Simulation summary

Compound	Symmetry	Case	Functional	Remark	Average outward breathing displacement of the defect's nearest neighbours [angstrom]	max. displacement of host atoms [angstrom]
trigonal CoGa6Ni2	No. 164	neutral Co_Ni, 36-atom cell	r²SCAN	-	-0.020	0.023
cubic Ca3GaN	No. 221	neutral Vac_N, 35-atom cell	r²SCAN	-	0.180	0.180
CrFeRh14	P4/mmm	neutral Rh vacancy (site 5 of 5), 32-atom cell	r²SCAN	doubtful	-0.028	0.058
monoclinic Ag5Ga6Mg	No. 12	neutral Vac_Ga (site 2 of 2), 36-atom cell	r²SCAN	-	-0.048	0.202
CuAlSe2	P42/m	neutral Al-on-Se antisite, 32-atom cell	r²SCAN	-	-0.259	1.520
orthorhombic KNaO6Ta2	No. 38	neutral Na_K, 40-atom cell	r²SCAN	-	-0.019	0.121
yttrium chromium manganese oxide (Y2CrMnO6)	P2_1/c	neutral antisite manganese on the yttrium sublattice, calculated in a cell of 40 atoms	r²SCAN	not the ground state	0.020	0.190
Hf3Ta3NbC7	P1	neutral Hf vacancy (site 3 of 3), 28-atom cell	r²SCAN	-	0.067	0.135
hexagonal C2InSeZr4	No. 187	neutral Vac_Zr (site 1 of 2), 32-atom cell	r²SCAN	-	0.131	0.131
orthorhombic Ge4Nb3Ti3	No. 38	neutral Vac_Ge (site 1 of 3), 40-atom cell	r²SCAN	-	-0.011	0.154
IrAgCu6	P4/mmm	neutral Cu vacancy (next to 2 Ag, 8 Cu and 2 Ir), 32-atom cell	r²SCAN	-	-0.019	0.111
trigonal Ge3N8Si3	No. 143	neutral Vac_N (site 6 of 8), 28-atom cell	r²SCAN	-	-0.060	0.060
SrRhGa6	P4/mmm	neutral Ga vacancy (9-fold site), 32-atom cell	r²SCAN	-	-0.050	0.240
tetragonal Al8CaFe4	No. 139	neutral Vac_Fe, 26-atom cell	r²SCAN	-	0.016	0.065
TiAl3	R-3m	neutral Al-on-Ti antisite, 36-atom cell	r²SCAN	-	0.029	0.038
tetragonal C2CuK	No. 131	neutral Vac_K, 32-atom cell	r²SCAN	-	0.143	0.355